DFT results

formula; symmetry; method; energy of mixing from Ba3SSe2 and Sr3SSe2 in the Immm structure [meV/atom]
Ba3Sr3S2Se4; C2, monoclinic; r2SCAN+D3(BJ)+SOC; 17.07